First-principles data

Crystal	Space group	Method	Remark	ΔE_f [eV per atom]
ZrNbFe2P2	Pmn21	r²SCAN	-	-0.87
Cd2Hg2SSe3	P3m1	MS-PBEl	doubtful: it includes the strain energy of another functional's geometry	-0.36